Computed values

MACE-MPA-0 (machine-learned potential) run on Co2NiSi6 (100) [#71], 5.6 Å slab finished: surface energy = 1.48 J m-2
GGA-PBE run on L12 ZrIr3 [Pm-3m] finished: lattice parameter a = 3.978 Å, density = 17.62 g/cm³, average distance from each atom to its closest neighbor = 2.813 Å, minimum distance between any two atoms = 2.813 Å; vs observed: a = 3.94 Å (L1_2)
B3LYP run on HfSnO4 [#47] finished: calculated E_gap = 4.08 eV
LDA run on α-PbO2-type SnO2 [Pbcn] (remark: doubtful: it includes the strain energy of another functional's geometry) finished: heat of formation = -2.02 eV per atom; vs observed: SnO2 (tetragonal, P42/mnm): formation enthalpy -580.7 kJ/mol (298 K)
PW91 run on cubic BaZrO3 [Pm-3m], neutral Zr vacancy, 40-atom cell, from the pure elements (remark: doubtful: it includes the strain energy of another functional's geometry) finished: formation enthalpy = 15.84 eV
GGA-PBE run on AuAg (10-10) [#166], 4.2 Å slab finished: density of states N(E) averaged over approximately EF ± 0.2 eV = 0.308 states/eV per atom
PET-OMAD-S (machine-learned potential) run on Sn2GeSeTe2 [#156] finished: heat of formation = -0.27 eV per atom
GGA-PBEsol run on Nb2WCN2 [#38], Bi(Nb) (next to 2 C and 4 N), 1 out of 10 finished: lattice parameter a = 2.883 Å, unit cell dimension b = 2.952 Å, c-axis lattice parameter = 15.34 Å, average of the 6 shortest interatomic distances from the doping site = 2.432 Å, relative variation of the volume per atom = 2.646 %
AM05 run on Rb3NaF4 [Pm-3m] finished: heat of formation = -2.79 eV per atom
r²SCAN run on Ti3Co3Ge2Si [P3], neutral C interstitial, 27-atom cell, from the pure elements (remark: doubtful: it includes the strain energy of another functional's geometry) finished: formation enthalpy = 1.00 eV
GGA-PBE run on CrMoCN [#156] (remark: doubtful) finished: bulk modulus B = 339 GPa
GGA-PBEsol run on Cu2TlTe2 [#139], neutral Tl(Cu), 25-atom cell, chemical potentials of the pure elements finished: formation enthalpy = 1.11 eV
GGA-PBEsol run on AgCu2Sn [#63], neutral V(Sn), supercell size: 32 atoms finished: density of states N(E) averaged over approximately EF ± 0.4 eV = 0.281 states/eV per atom
rev-vdW-DF2 run on HfTiN2Cl2 [P21/m], sheet, 1 layer finished: EA = 5.43 eV
LAK run on GeSiO4 [P21/c], (001) surface, 7.0 Å film finished: ionization potential (IP) = 7.60 eV
r²SCAN run on InGaAlP3 (11-20) [#156], 4.0 Å slab finished: ionization potential (IP) = 5.94 eV